Computed values

## Ca2Zn4InGa3 (P-4m2), neutral Zn vacancy (site 1 of 3), 30-atom cell, from the pure elements
LDA results
remark: doubtful: it includes the strain energy of another functional's geometry
E_form: 1.43 eV

## Ta3CrAl2C2 (P3m1), neutral Cr vacancy (V_{Cr}), 32-atom supercell, elemental reference states
PBEsol results
E_form: 2.16 eV

## In7GaSe6S2 (Pm), neutral In vacancy (site 4 of 7), 32-atom cell, from the pure elements
MACE-MPA-0+D3(BJ) (machine-learned potential) results
E_form: 2.10 eV

## Mg2PtPd3 (Cmmm), neutral interstitial B atom (B_{i}), 36-atom supercell, elemental reference states
r2SCAN results
E_form: 0.65 eV

## Cs2SiH6 (P-3m1), neutral Cs interstitial, 54-atom cell, from the pure elements
PBEsol results
E_form: 4.10 eV

## WMoGe4 (Cmmm), neutral Mo vacancy, 36-atom cell, from the pure elements
HSE06 results
remark: doubtful: it includes the strain energy of another functional's geometry
E_form: 2.39 eV

## MnAlSi (Pnma), neutral Al vacancy (V_{Al}), 24-atom supercell, elemental reference states
PBEsol results
remark: doubtful: the cell isn't fully relaxed
E_form: 2.52 eV

## TaVRh6 (P4/mmm), neutral V vacancy, 32-atom cell, from the pure elements
PET-OMAD-S (machine-learned potential) results
E_form: 3.23 eV

## Sb3Te2 (R-3m), neutral Sb vacancy (V_{Sb}) (6-fold site), in the tellurium-rich limit, using a cell of 65 atoms
r2SCAN results
E_form: 1.84 eV

## ordered NbS0.5Se0.5Te (P3m1), neutral Se on the Te site (Se_{Te}) (site 1 of 2), 24-atom supercell, elemental reference states
r²SCAN+D3(BJ) results
remark: doubtful: the cells may differ in a second way, such as a distortion that only some of them made, so their differences needn't come from the stated change
E_form: -0.86 eV

## HfGe3Si2N8 (R3m), neutral Ge vacancy, 28-atom cell, from the pure elements
optB88-vdW results
remark: doubtful: it includes the strain energy of another functional's geometry
E_form: 3.85 eV

## CrAu5 (Cmmm), neutral Cr vacancy (V_{Cr}), in the gold-rich limit, using a cell of 24 atoms
HSE06 results
remark: doubtful: it includes the strain energy of another functional's geometry
E_form: 0.45 eV